{"formula": "Ru substituting for Co at the coincidence interface of B20 CoSi(001) with O-terminated α-quartz SiO2(0001)", "case": "one solute atom per 1.54 nm², matched at 8:7 surface cells, rotated by 0°, SiO2 strained by 2.9% and 1.8%", "xc": "RPBE", "remark": "not checked against measurements; an idealized interface, with no sites tried inside the SiO2; the partner has distorted; the host has moments that may be an artifact; the interface was relaxed in a higher electronic state", "segregation energy at the most stable site, relative to a substitutional site in bulk CoSi (negative = favorable segregation) [eV]": -0.51}